First-principles data

crystal	symmetry	method	result
ScCrHfO5	Cmc21	DFT (PBE)	energy of formation -3.0 eV per atom
Ag5Au3Hg4P8	Pmm2	r2SCAN+rVV10	density 8.59 g/cm³; energy above competing phases 11 meV/atom; cohesive energy 3.00 eV/atom; states at Fermi level 0.00 per eV per atom